Computed values

## CaRhSiN (space group P4/nmm)
r2SCAN+D3(BJ) results
E<sub>form</sub>: -1.22 eV per atom

## MgSiPAs (space group I2<sub>1</sub>2<sub>1</sub>2<sub>1</sub>)
DFT-LDA results
remark: doubtful: it includes the strain energy of another functional's geometry
E<sub>form</sub>: -0.36 eV per atom

## InSn<sub>3</sub>Se<sub>4</sub> (space group P4/mmm)
HSE results
remark: doubtful: it includes the strain energy of another functional's geometry
E<sub>form</sub>: -0.40 eV per atom

## Ti3W4 (space group R-3m)
PET-OMAD-S (machine-learned potential) results
E<sub>form</sub>: -0.02 eV per atom

## ZrTiV<sub>4</sub>N<sub>2</sub> (space group Imma)
GGA-PBEsol results
E<sub>form</sub>: -0.96 eV per atom

## SnWMoSe3S3 (space group Cm)
rev-vdW-DF2 results
E<sub>form</sub>: -0.49 eV per atom

## Ge5Si (space group P21/m)
PET-MAD-S 1.6 (machine-learned potential) results
E<sub>form</sub>: 0.00 eV per atom

## Sc<sub>4</sub>AlInSi<sub>4</sub> (space group P4/m)
SCAN+rVV10 results
E<sub>form</sub>: -0.71 eV per atom